First-principles data

Task: estimate the r2SCAN result for a Ca_La[0] center (site 1 of 2) in CaLa₂Se₄ [P2/m] (periodic cell with 28 atoms) (remark: doubtful: the moment doesn't fit the electron count, so bands are partly filled on this k-mesh).
Answer: total magnetic moment per cell 0.529 μB and largest local spin magnetic moment μ_spin 0.110 μB

Q: What does N12 give for P substituting for S (site 4 of 6) in ZrSn4S6Se4 [P3m1] (1 in 18)?
A: The total magnetic moment per cell is 1 μB and the largest local spin magnetic moment μ_spin is 0.276 μB.

Task: estimate the MVS result for Sn substituting for P in Cs3BP2 [C2/c] (1 in 8).
Answer: total magnetic moment per cell 0.998 μB and largest local spin magnetic moment μ_spin 0.213 μB

Q: What does r²SCAN+D3(BJ) give for a Vac_Zr[0] center in HfZrN₂O [I4mm] (periodic cell with 25 atoms)?
A: The total magnetic moment per cell is 4 μB and the largest local spin magnetic moment μ_spin is 0.608 μB.

Q: What does PBE0 give for a S_As center (next to 1 Al and 3 Ga) in GaAl₅As₃Sb₃ [P3m1] (1 out of 12) (remark: doubtful: the k-mesh, or the interpolation on it, may be too coarse)?
A: The total magnetic moment per cell is 0.000 μB and the largest local spin magnetic moment μ_spin is 0.037 μB.

Task: estimate the r2SCAN result for a neutral Ta vacancy (next to 12 Fe, 3 Ga and 1 Nb) in Ta2NbFe8Ga [P3m1] (36-atom cell) (remark: doubtful: the result may have an error that comes from the set-up or the analysis).
Answer: total magnetic moment per cell 13.29 μB

Q: What does BEEF-vdW give for a Se_F center (2-fold site) in Rb₂CrF₅ [P4/mmm] (1 out of 20) (remark: doubtful: the moment doesn't fit the electron count, so bands are partly filled on this k-mesh)?
A: The total magnetic moment per cell is 0.714 μB and the largest local spin magnetic moment μ_spin is 2.788 μB.

Q: What does AM05+U give for a N_O center (next to 4 Gd) in Gd₆MoO₁₂ [R3̄] (doped with 8.33% nitrogen)?
A: The total magnetic moment per cell is 43 μB and the largest local spin magnetic moment μ_spin is 6.885 μB.

Task: estimate the HSE06+D3(BJ) result for a Bi_Se center (site 3 of 6) in In₅Ga₃Te₂Se₆ [P1] (1 out of 12) (remark: doubtful).
Answer: total magnetic moment per cell 0.500 μB and largest local spin magnetic moment μ_spin 0.152 μB

Task: estimate the r²SCAN+rVV10 result for a Ti_Sc center (site 2 of 2) in yttrium scandate [R3] (1 out of 8).
Answer: total magnetic moment per cell 1 μB and largest local spin magnetic moment μ_spin 0.684 μB

Task: estimate the MGGAC result for a Cd_Cu center in 3R β-CuCNS [R3m] (doped with 25% cadmium) (remark: doubtful).
Answer: total magnetic moment per cell 0.436 μB and largest local spin magnetic moment μ_spin 0.118 μB

Task: estimate the r²SCAN+D4 result for an Al_P[0] center (site 2 of 2) in ordered AlP₀.₆Sb₀.₄ [Imm2] (periodic cell with 50 atoms) (remark: doubtful: the moment doesn't fit the electron count, so bands are partly filled on this k-mesh).
Answer: total magnetic moment per cell 1.25 μB and largest local spin magnetic moment μ_spin 0.179 μB

Q: What does PBEsol give for Ga substituting for Cd in CdCr2SnO6 [R3] (1 in 4) (remark: doubtful: the moment doesn't fit the electron count, so bands are partly filled on this k-mesh)?
A: The total magnetic moment per cell is 24.48 μB and the largest local spin magnetic moment μ_spin is 2.872 μB.

Q: What does r2SCAN give for a H_O center in spinel nickel germanate (1 out of 16)?
A: The total magnetic moment per cell is 15 μB and the largest local spin magnetic moment μ_spin is 1.683 μB.

Task: estimate the r²SCAN+rVV10 result for a Rbᵢ[0] center in Rb₂MgMnF₆ [P4/mmm] (periodic cell with 30 atoms) (remark: not the ground state).
Answer: total magnetic moment per cell 14 μB and largest local spin magnetic moment μ_spin 4.369 μB

Q: What does r²SCAN+rVV10 give for a Nb_Si center in wurtzite-stannite Cu₂HgSiS₄ (1 out of 4)?
A: The total magnetic moment per cell is 1 μB and the largest local spin magnetic moment μ_spin is 0.514 μB.

Task: estimate the PBEsol result for Mn₂₃C₆ [Fm3̄m] (remark: doubtful).
Answer: total magnetic moment per cell 11.12 μB and largest local spin magnetic moment μ_spin 1.833 μB

Task: estimate the PBEsol result for a W_V center in calcium orthovanadate [C2/m] (1 out of 8) (remark: doubtful: the cell isn't fully relaxed).
Answer: total magnetic moment per cell 0.768 μB and largest local spin magnetic moment μ_spin 0.177 μB

Task: estimate the PBEsol result for O substituting for F in PrSF [P4/nmm] (25% O).
Answer: total magnetic moment per cell 7 μB and largest local spin magnetic moment μ_spin 1.728 μB

Q: What does PBEsol+SOC give for a Mg_Al center in aluminum vanadate [P2/c] (1 out of 4)?
A: The total magnetic moment per cell is 1 μB, the largest local spin magnetic moment μ_spin is 0.364 μB and the largest single-atom μ_orb (magnitude) is 0.002 μB.

Task: estimate the HSE06 result for Sn substituting for V in ZnV2O4 [I41/amd] (1 in 8).
Answer: total magnetic moment per cell 3 μB

Q: What does r2SCAN give for a Sn_P center (4-fold site) in Sr₂Zn₂P₃ [P1̄] (1 out of 12) (remark: doubtful)?
A: The total magnetic moment per cell is 0.222 μB and the largest local spin magnetic moment μ_spin is 0.038 μB.

Task: estimate the BLYP result for B substituting for Ge (site 2 of 2) in SnGe3O8 [C2] (1 in 6).
Answer: total magnetic moment per cell 1.001 μB and largest local spin magnetic moment μ_spin 0.343 μB

Task: estimate the DD-r²SCANH result for a Na_Ca center (site 1 of 2) in two-layer pseudowollastonite (calcium metasilicate) (1 out of 6).
Answer: total magnetic moment per cell 1 μB and largest local spin magnetic moment μ_spin 0.193 μB

Task: estimate the LDA result for a Pt_Si center (site 1 of 2) in silica [P1̄] (1 out of 12).
Answer: total magnetic moment per cell 2 μB and largest local spin magnetic moment μ_spin 0.860 μB

Q: What does r2SCAN give for Pb substituting for Al in Ca3Al3Si2NbO14 [P321] (1 in 6)?
A: The total magnetic moment per cell is 1 μB and the largest local spin magnetic moment μ_spin is 0.182 μB.

Task: estimate the r2SCAN result for a Ce_Ba center in rocksalt barium oxide [Fm3̄m] (doped with 12.5% cerium) (remark: doubtful: the moment doesn't fit the electron count, so bands are partly filled on this k-mesh).
Answer: total magnetic moment per cell 0.969 μB and largest local spin magnetic moment μ_spin 0.750 μB

Q: What does vdW-DF-cx give for a Se_Sb center (site 2 of 2) in Cs₃RbAu₂Sb₂ [Pm] (1 out of 8) (remark: doubtful)?
A: The total magnetic moment per cell is 0.008 μB and the largest local spin magnetic moment μ_spin is 0.000 μB.

Q: What does r2SCAN give for Pb substituting for In (site 1 of 2) in ScInAlN3 [P3m1] (1 in 6) (remark: doubtful: the moment doesn't fit the electron count, so bands are partly filled on this k-mesh)?
A: The total magnetic moment per cell is 0.875 μB and the largest local spin magnetic moment μ_spin is 0.132 μB.

Q: What does PBEsol give for a Se_Cl center in Eu₂H₃Cl [P3̄m1] (1 out of 4)?
A: The total magnetic moment per cell is 55 μB and the largest local spin magnetic moment μ_spin is 6.601 μB.

Task: estimate the r²SCANh result for an O_F center in thallium hexafluorogermanate [Fm3̄m] (1 out of 24).
Answer: total magnetic moment per cell 1 μB and largest local spin magnetic moment μ_spin 0.648 μB

Task: estimate the LDA result for a Ti_V[0] center in a sheet of TiV₂Se₆ (periodic cell with 27 atoms) (remark: doubtful).
Answer: total magnetic moment per cell 3.615 μB